First-principles data

Compound  Case  Functional  Remark  Result
α-quartz SiO2(10-10) with 7.6 vicinal silanols per nm²  band of the bend of OH bonded to Si (mixed with the motion of the slab's own bonds; 10 modes per cell), in-plane cell area of 1.3 nm²  PBEsol  not checked against measurements  out-of-plane IR intensity per cell 330 km/mol
NH2/H-terminated Si(100)-(2×1) (one of each per dimer, all NH2 on the same side of the dimer row)  band of the scissor of NH2 bonded to Si (4 modes per cell) at the reacting site before the step N-H* + HfCl4 → N-HfCl3* + HCl, in-plane cell area of 1.2 nm²  PBEsol  not checked against measurements  out-of-plane IR intensity per cell 43 km/mol
β-Si3N4(0001) with 6.0 NH2/nm² and 6.0 NH/nm²  band of the antisymmetric Si-N stretch of NH bonded to two Si (one mode per cell) at the reacting site after the step N-H* + SiMe3Cl → N-SiMe3* + HCl, in-plane cell area of 1.5 nm²  PBEsol  not checked against measurements; the product may have lower forms; rough, from few k-points  per-cell infrared absorption intensity summed over x and y in the surface plane 140 km/mol
hydroxylated (-111) surface of monoclinic HfO2 with 2.3 terminal OH/nm² and 2.3 bridging OH/nm²  band of the rock of CH3 bonded to Si (the lower in wavenumber of 2 such; one mode per cell) at the reacting site after the step O-H* + SiMe2(NMe2)2 → O-SiMe2(NMe2)* + HNMe2, in-plane cell area of 1.3 nm²  PBEsol  not checked against measurements; the product may have lower forms  out-of-plane IR intensity per cell 0.2 km/mol